Simulation summary

r2SCAN+D3(BJ)-ATM run on TaLaO4 (Cmc2_1), Bi_Ta, 1 in every 4 substituted finished: ΔE_sub = 8.33 eV
PET-MAD-S 1.6 (machine-learned potential) run on PdRh7 (Fm-3m), Ag_Pd, 1 in every 4 substituted finished: ΔE_sub = 0.59 eV
r²SCAN run on NiCo2FeSe6 (R3), Pt_Co (site 2 of 2), 1 in every 6 substituted finished: ΔE_sub = 0.09 eV
r2SCAN+D3(BJ)-ATM run on Cd4MgS2Se3 (Cm), Li_Cd (site 2 of 4), 1 in every 12 substituted finished: ΔE_sub = 0.21 eV
HSE run on Sc3Sb2Te (C2/m), As_Sb, 1 in every 10 substituted finished: ΔE_sub = -0.86 eV
HSE run on Sr2LaCoMnO7 (I4mm), F substituting for O (next to 1 Co and 1 Mn), 1 in 28 (remark: doubtful: it includes the strain energy of another functional's geometry) finished: ΔE_sub = -2.54 eV
GGA-PBEsol run on AuPdLa2Mg4 (Amm2), Ni_Au, 1 in every 4 substituted finished: ΔE_sub = 1.12 eV
SevenNet-l3i5 (machine-learned potential) run on InCdLiSe3 (Cm), P_Se (next to 1 Cd, 2 In and 1 Li), 1 in every 18 substituted finished: ΔE_sub = 1.49 eV
PET-OMat-S (machine-learned potential) run on Pd14FeTa (P4/mmm), In_Pd (site 4 of 5), 1 in every 28 substituted finished: ΔE_sub = -0.63 eV
r2SCAN+D3(BJ)+SOC run on AlZr3C2 MAX phase, Hg_Al, 1 in every 6 substituted finished: ΔE_sub = 0.11 eV
r2SCAN+rVV10 run on AlPdSrBa (R3m), Ni_Al, 1 in every 7 substituted finished: ΔE_sub = 0.85 eV
GGA-PBEsol run on Sn3AgPd12 (P4/mmm), Bi_Sn (site 1 of 2), 1 in every 6 substituted finished: ΔE_sub = 1.05 eV
GGA-PBEsol run on Fe2Sr2LiN3 (C2/c), In_Fe, 1 in every 8 substituted finished: ΔE_sub = 2.60 eV
HSE run on NbTi5C3N3 (P3m1), F_N (site 3 of 3), 1 in every 12 substituted (remark: doubtful: it includes the strain energy of another functional's geometry) finished: ΔE_sub = -0.63 eV
HSE run on B2 PdAl (Pm-3m), Mg substituting for Pd, 1 in 16 finished: ΔE_sub = 2.09 eV
r²SCAN run on Co2MnGe (Fm-3m), Sn_Mn, 1 in every 8 substituted finished: ΔE_sub = 2.36 eV
HSE run on Ta3HfC4 (I4/mmm), vanadium substitutional on Ta (site 1 of 2), 1 in every 12 substituted (remark: doubtful: it includes the strain energy of another functional's geometry) finished: ΔE_sub = 0.90 eV
r2SCAN+SOC run on Ti3NbHfC5 (R3m), W_Ti (site 3 of 3), 1 in every 12 substituted (remark: doubtful: it includes the strain energy of another functional's geometry) finished: ΔE_sub = 1.85 eV
DFT-LDA run on CuBaSi (P-6m2), Pd_Cu, 1 in every 12 substituted (remark: doubtful: it includes the strain energy of another functional's geometry) finished: ΔE_sub = -1.03 eV
MACE-MPA-0 (machine-learned potential) run on AlAgZr (P6_3/mmc), Zn_Al, 1 in every 12 substituted finished: ΔE_sub = 0.37 eV
GGA-PBEsol run on TaNbCo3Al3 (P4mm), Au substituting for Co (next to 4 Al, 4 Co and 4 Ta), 1 in 12 finished: ΔE_sub = 0.23 eV
r2SCAN+SOC run on θ-TaN (P-6m2), Ti substituting for Ta, 1 in 18 (remark: doubtful: it includes the strain energy of another functional's geometry) finished: ΔE_sub = -0.56 eV
PET-OMat-S (machine-learned potential) run on SnGe2Se2Te (P3m1), Ga_Ge (site 2 of 4), 1 in every 12 substituted finished: ΔE_sub = -0.14 eV
HSE run on Al2Ga4PAs5 (R3), Te_As (site 2 of 3), 1 in every 20 substituted (remark: doubtful: it includes the strain energy of another functional's geometry) finished: ΔE_sub = 1.42 eV